According to AM05, orthorhombic NaAu₃ZrSe₂S₂ (space group Cmm2, #35) has an absorption edge at α = 10 μm⁻¹ of 1.864 eV, a R(589 nm) of 31.81 %, an index of refraction at 589 nm of 3.397, an optical extinction coefficient at a wavelength of 589 nm of 0.769, an index of refraction at 193 nm of 2.328 and an optical extinction coefficient at a wavelength of 193 nm of 1.350.
At the PET-OMAD-S (machine-learned potential) level, rhombohedral ZnAl₄As₄S (space group R3m, #160) shows a volume of 22.2 A^3/atom.
According to HSE06+D3(BJ), SbSe2 (space group P-3m1) (remark: doubtful: it includes the strain energy of another functional's geometry) has a ΔE_f of -0.14 eV/atom.
According to DFT-LDA, tetragonal Hf₂CoIn (space group P4/mmm, #123) has an electronic density of states near the Fermi level (within about 0.2 eV) of 1.146 states/eV per atom, an average Fermi velocity of 2.518 10⁵ m/s, a spin polarisation near the Fermi level of -3.63 % and a max. atomic spin moment m_s of 0.172 μB.
At the DFT (PBEsol) level, PdPt4Ni3 (space group I4/mmm) (+1% biaxial strain in the (110) plane) shows a cell length a of 3.812 angstrom, a unit-cell parameter c of 14.87 angstrom, a calculated density of 16.33 g/cm^3, an average nearest-neighbor distance of 2.621 angstrom, a shortest Pd–neighbor distance in the first coordination shell of 2.671 angstrom and a distance from Pd to its farthest first-shell neighbor of 2.723 angstrom.
According to PET-OMat-S (machine-learned potential), tetragonal Mg₂Sc₂Au (space group I4/mmm, #139) has a lowest zone-centre optic mode frequency (negative when imaginary) of 78.37 1/cm.
According to DFT (PBEsol), cubic TiCoFe₄ (space group F-43m, #216) has an electronic density of states near the Fermi level (within about 0.2 eV) of 1.378 states/eV per atom, a spin polarisation near the Fermi level of -36.54 % and a max. atomic spin moment m_s of 1.694 μB.
At the DFT-LDA level, trigonal PdNi₂ (space group P-3m1, #164) shows a total magnetic moment per atom of 0.52 μB per atom.